First-principles data

RPBE//r2SCAN+rVV10 run on otherwise H-covered Si(001)-2×1, reaction SiH2Cl2(g) → SiHCl2* + H* (dissociative adsorption) at the two atoms of one dimer (bare Si and bare Si), 2.36 nm² cell (remark: r2SCAN+rVV10 missed its lab check on barriers) finished: activation barrier relative to the adsorbed state = 0.22 eV, apparent activation energy (TS relative to the separated reactants) = 0.37 eV, activation energy of the reverse reaction = 2.07 eV, overall reaction barrier, maximum energy rise from any state to a subsequent state = 0.37 eV
ωB97M-V//r2SCAN+rVV10 run on α-cristobalite SiO2(101) with 4.9 single silanols per nm², reaction O-H* + Si2H6 → O-SiH3* + SiH4 (first ligand exchange), 1.63 nm² cell (remark: r2SCAN+rVV10 missed its lab check on barriers; a lower path may exist) finished: activation barrier relative to the adsorbed state = 1.86 eV, apparent activation energy (TS relative to the separated reactants) = 1.48 eV, ΔE‡_rev (adsorbed products) = 2.85 eV, overall barrier height, largest energy difference between any state and a later, higher one, counting desorption = 1.86 eV